First-principles data

GaAlBP3 (space group P3m1, #156) / DFT (PBE) / average volume per atom: 17.7 Å3/atom
TeMoO6 (space group P4mm, #99) / MACE-MPA-0 (machine-learned potential) (remark: without LO-TO splitting) / top zone-centre optical mode: 851 cm⁻¹
RuNiAl3 (space group I4mm, #107) / SevenNet-l3i5 (machine-learned potential) / min. optical phonon freq. at Γ (imag. as negative): 104.4 cm⁻¹
HfZr3O8 (space group P-42m, #111), ε_biax = -1% in the (110) plane / DFT (PBEsol) / a-axis length: 5.056 Å / c: 5.113 Å / crystallographic density Dx: 7.371 g/cm³ / average distance from each atom to its closest neighbor: 2.065 Å / shortest Hf–X distance (X in the first shell): 2.042 Å / maximum first-shell bond length around hafnium: 2.055 Å
zinc germanium nitride (space group R3m, #160) / DFT (PBEsol) / GH: 79.39 GPa / isotropic Young's modulus in the Voigt–Reuss–Hill (VRH) scheme: 204.9 GPa / elastic constant C11: 289.8 GPa / elastic constant C12: 116.8 GPa / elastic constant C13: 84.34 GPa / elastic constant C33: 317.6 GPa
ZrTiSi2 (space group Pmn21), +1% biaxial strain in the (001) plane, other dimensions held / PET-OMat-S (machine-learned potential) / E_strain: 3.317 meV/atom / half-trace of the in-plane stress tensor (compression negative): 3.179 GPa
Mg4GeSiO8 (space group I-4, #82) / r2SCAN meta-GGA (remark: doubtful) / hole effective mass (harmonic mean over directions): 4.408 m_0
Cu3Sn (space group P63/mmc, #194), +1.5% [1-100] uniaxial strain / MACE-MPA-0 (machine-learned potential) / min. optical phonon freq. at Γ (imag. as negative): 74.57 cm⁻¹